Crystal; Symmetry; Theory; Remark; Result
Er3NiGaS7; P63; r2SCAN and HSE06; signs depend on the cell's orientation; "piezoelectric strain coefficient d14 0.8 pC/N; piezoelectric strain coefficient d15 3.5 pC/N; piezoelectric strain coefficient d31 2.2 pC/N; piezoelectric strain coefficient d33 -8.6 pC/N"
GaCo5S8; F-43m, No. 216; r2SCAN+U and HSE06; signs depend on the cell's orientation; piezoelectric strain coefficient d14 -2.8 pC/N